Computed values

Mg2AgGa2 (P4/mbm, #127) | DFT-r2SCAN | wavelength (dip in reflectance) 620 nm | reflectance (dip in reflectance) 56 %
Mg13Ir3 (R-3c, #167) | DFT-r2SCAN | wavelength (dip in reflectance) 660 nm | reflectance (dip in reflectance) 50 %
CaPd2Ge (Pnma) | DFT-r2SCAN | wavelength (dip in reflectance) 650 nm | reflectance (dip in reflectance) 48 %
CaY4Te5 (I4/m, #87) | r2SCAN+rVV10 | wavelength (dip in reflectance) 510 nm | reflectance (dip in reflectance) 9 %